DFT results

Ba2YNbO6 in Fm-3m, -0.5% uniaxial strain along [111] by PBEsol → total energy per atom referenced to zero strain 0.254 meV per atom, uniaxial tensile stress (negative in compression) -0.874 GPa
CGaTa2 MAX phase, -2% biaxial strain in the (0001) plane by PET-MAD-S 1.6 (machine-learned potential) → total energy per atom referenced to zero strain 10.25 meV per atom, ⟨σ∥⟩ (tension positive) -6.084 GPa
Co5Fe2Ni5 in C2/m, +0.5% biaxial strain in the (010) plane by EAM (force field) → total energy per atom referenced to zero strain 0.252 meV per atom, ⟨σ∥⟩ (tension positive) 0.683 GPa
AlCo2Ta2 in P4/mbm, +3% biaxial strain in the (001) plane by PBEsol (remark: doubtful) → total energy per atom referenced to zero strain 18.94 meV per atom
Co3MoW2 in Pmm2, +2.4% biaxial strain in the (010) plane by PBEsol (remark: doubtful) → total energy per atom referenced to zero strain 10.47 meV per atom
As4CdGe2Zn in I-4, +1.6% uniaxial strain along [001], other dimensions held by optPBE-vdW → total energy per atom referenced to zero strain 1.470 meV per atom, uniaxial tensile stress (negative in compression) 1.194 GPa
HfSeSi in P4/nmm, +2% biaxial strain in the (100) plane by LDA (remark: doubtful) → total energy per atom referenced to zero strain 9.335 meV per atom
Ge4PoSTe2 in Fmm2, +2.4% biaxial strain in the (001) plane, other dimensions held by PBEsol → total energy per atom referenced to zero strain 10.17 meV per atom, ⟨σ∥⟩ (tension positive) 2.589 GPa
Mo2W3 in Fmmm, +1.5% uniaxial strain along [001], other dimensions held by SevenNet-l3i5 (machine-learned potential) → total energy per atom referenced to zero strain 4.243 meV per atom, uniaxial tensile stress (negative in compression) 5.561 GPa
Sc3IrZn2 in I4/mmm, -1% biaxial strain in the (001) plane by PET-OMat-S (machine-learned potential) → total energy per atom referenced to zero strain 1.626 meV per atom, ⟨σ∥⟩ (tension positive) -1.438 GPa
Au4Ca2GaZn3 in P-4m2, -1.5% uniaxial strain along [110] by r2SCAN → total energy per atom referenced to zero strain 0.712 meV per atom, uniaxial tensile stress (negative in compression) -0.786 GPa
CdPb2S2Se2Sn in Pm, +1.6% biaxial strain in the (100) plane by PBEsol → total energy per atom referenced to zero strain 2.845 meV per atom, ⟨σ∥⟩ (tension positive) 1.186 GPa
CdTe2Zn in R3m, -3% biaxial strain in the (0001) plane by bond-order (force field) → total energy per atom referenced to zero strain 12.01 meV per atom, ⟨σ∥⟩ (tension positive) -2.246 GPa
Cl6InK4Tl in C2/m, +1.5% biaxial strain in the (010) plane, other dimensions held by r2SCAN → total energy per atom referenced to zero strain 1.930 meV per atom, ⟨σ∥⟩ (tension positive) 0.625 GPa
AlNi4Ru3 in Pmmm, +1.5% biaxial strain in the (001) plane, other dimensions held by PET-OMAD-S (machine-learned potential) → total energy per atom referenced to zero strain 8.417 meV per atom, ⟨σ∥⟩ (tension positive) 7.345 GPa
Br4Cl2In2Pd in I4/mmm, -0.5% uniaxial strain along [001] by r2SCAN → total energy per atom referenced to zero strain 0.050 meV per atom, uniaxial tensile stress (negative in compression) -0.066 GPa
gamma-TiAl in P4/mmm, +1% uniaxial strain along [001] by MACE-MPA-0 (machine-learned potential) → total energy per atom referenced to zero strain 0.485 meV per atom, uniaxial tensile stress (negative in compression) 0.972 GPa
SiGe7 in P-4m2, +3% uniaxial strain along [001] by MACE-MPA-0 (machine-learned potential) → total energy per atom referenced to zero strain 5.135 meV per atom, uniaxial tensile stress (negative in compression) 2.372 GPa
PrNi5 in P6/mmm, +2.4% biaxial strain in the (0001) plane, other dimensions held by CHGNet 0.3.0 (machine-learned potential) → total energy per atom referenced to zero strain 13.91 meV per atom, ⟨σ∥⟩ (tension positive) 5.929 GPa
As5Bi3Te6 in Pm, +2% biaxial strain in the (001) plane, other dimensions held by PBEsol → total energy per atom referenced to zero strain 7.942 meV per atom, ⟨σ∥⟩ (tension positive) 2.164 GPa
CdZn7O8 in P3m1, +2% biaxial strain in the (11-20) plane by PBEsol → total energy per atom referenced to zero strain 5.483 meV per atom, ⟨σ∥⟩ (tension positive) 3.763 GPa
Ge2I6Sr in C2/m, +2% biaxial strain in the (001) plane by LDA → total energy per atom referenced to zero strain 2.666 meV per atom, ⟨σ∥⟩ (tension positive) 0.575 GPa
RhV7 in I4/mmm, -3% biaxial strain in the (001) plane, other dimensions held by rMS-RPBEl → total energy per atom referenced to zero strain 40.36 meV per atom, ⟨σ∥⟩ (tension positive) -17.32 GPa
monoclinic AlNbO4, +1.6% uniaxial strain along [010], other dimensions held by PET-OMat-S (machine-learned potential) → total energy per atom referenced to zero strain 2.861 meV per atom, uniaxial tensile stress (negative in compression) 4.681 GPa